(P + N)-doped rutile TiO₂ (16-f.u. cell, 1 Ti replaced with P, 1 O replaced with N), lowest in energy of the arrangements tried, relaxed to σij = 0, Cm space group, indexed on the ideal rutile cell with a ≤ b | DFT (PBEsol) (remark: not checked against measurements; the rutile cell is partly reconstructed; the rutile cell can't hold a distortion that may lower it; the cell is polar, so this may be a frozen ferroelectric's response; undoped rutile TiO2 comes out much too soft; includes local shifts around the defects) | polarization P from ionic displacements and formal charges: 32.4 μC/cm²
RP-type layered perovskite Sr₅Zr₄O₁₃, cell and ions fully relaxed at 0 GPa, Cmc2₁, Ruddlesden-Popper prototype axes ordered a ≤ b | DFT (PBEsol) (remark: not checked against measurements; the cell is polar, so this may be a frozen ferroelectric's response) | polarization P from ionic displacements and formal charges: 3.8 μC/cm²
Gd-substituted rutile TiO₂ with interstitial hydrogen (16-f.u. supercell, 1 Gd_Ti, 1 H_i), minimum-energy configuration among those examined, no residual stress, sp. gr. P1, rutile parent-cell axes (a ≤ b) | DFT (LDA) (remark: not checked against measurements; the rutile cell can't hold a distortion that may lower it; the cell is polar, so this may be a frozen ferroelectric's response; undoped rutile TiO2 comes out much too soft; includes local shifts around the defects) | polarization P from ionic displacements and formal charges: 8.7 μC/cm²
rutile TiO₂ with 2 Ti replaced by Y and 1 oxygen vacancy in a supercell of 8 formula units, coherent (110) epitaxy on MoO₂, most stable of the configurations tested, P1, ideal rutile setting with a ≤ b | r2SCAN+rVV10 (remark: not checked against measurements; the rutile cell is partly reconstructed; an anion lies between two sites, so this means little; functionals give different space groups; for one orientation of the dopants; the film keeps a shear from its dopants' order; undoped rutile TiO2 comes out much too soft; includes local shifts around the defects) | polarization P from ionic displacements and formal charges: 29.5 μC/cm²
perovskite CaTiO₃ with 2 Bi substituting for Ca and 1 Ca vacancy per 8 formula units, min-energy config. found, stress = 0, SG Pm, axes apc ≤ bpc ≤ cpc | DFT (LDA) (remark: not checked against measurements; the perovskite cell's tilts and polarity may come from its cation order; the cell is polar, so this may be a frozen ferroelectric's response; includes local shifts around the defects) | polarization P from ionic displacements and formal charges: 13.1 μC/cm²
Ba-substituted Ruddlesden-Popper Sr₅Ti₄O₁₃ (2 Ba on Sr sites per 2 f.u.), lowest arrangement found, stress-free, space group Cm, the ideal Ruddlesden-Popper cell's axes a ≤ b | r2SCAN+rVV10 (remark: not checked against measurements; functionals disagree on whether it's polar; the cell is polar, so this may be a frozen ferroelectric's response; includes local shifts around the defects) | polarization P from ionic displacements and formal charges: 4.6 μC/cm²
rutile-type TiO₂ with 2 La and 1 W substituted on the Ti sublattice per 16-formula-unit cell, minimum-energy configuration among those examined, no residual stress, sp. gr. P1, rutile parent-cell axes (a ≤ b) | r2SCAN+rVV10 (remark: not checked against measurements; the rutile cell is partly reconstructed; the rutile cell can't hold a distortion that may lower it; the cell is polar, so this may be a frozen ferroelectric's response; undoped rutile TiO2 comes out much too soft; includes local shifts around the defects) | polarization P from ionic displacements and formal charges: 36.1 μC/cm²
Zr-doped PbTiO₃ perovskite (4 Zr replacing Ti per 8 f.u.), unstressed Cc phase, one quasi-random configuration, a ≤ b ≤ c in the pseudocubic frame | DFT (PBEsol) (remark: not checked against measurements; the cell is polar, so this may be a frozen ferroelectric's response; includes local shifts around the defects) | polarization P from ionic displacements and formal charges: 45.7 μC/cm²